Computed values

## WSSe, two-dimensional crystal, +2.4% biaxial strain in its plane
DFT (PBE) results
remark: without LO-TO splitting
highest zone-center phonon: 400 cm⁻¹

## Ga3Al2As4Sb in R3m
GFN1-xTB (tight binding) results
remark: without LO-TO splitting
highest zone-center phonon: 339 cm⁻¹